First-principles data

The vacancy-Ta pair (V_O–Ta_Zr) in monoclinic ZrO₂ (P2₁/c) (charge 0, spin 1/2, on the O site with 4 Zr at a mean 2.21 Å, about C1 symmetry, nucleus: Ta with 6 O at 2.03 to 2.22 Å, part of the defect and with the most spin) was studied in DD-PBE0 on HSE06 geometries (remark: transition-metal guests' couplings missed their lab check; the orbital term is left out, and may be large; the isotropic part lacks core polarization), where its A_dip(¹⁸¹Ta) (A∥ = A_iso + 2A_dip) equals -54.2 MHz. Within r2SCAN on HSE06 geometries, a Ta-for-Hf substitution (Ta_Hf) in Hf1 O2 (Pca2₁) (charge -1, spin 1, about C1 symmetry, nucleus: Ta with 7 O at 2.12 to 2.31 Å, part of the defect and with the most spin) (remark: transition-metal guests' couplings missed their lab check; the electron may be partly the host's own; the orbital term is left out, and may be large; the isotropic part lacks core polarization; in a test radical the isotropic part was over 25% off the all-electron value) is found to have an A_dip(¹⁸¹Ta) (A∥ = A_iso + 2A_dip) of 13.3 MHz.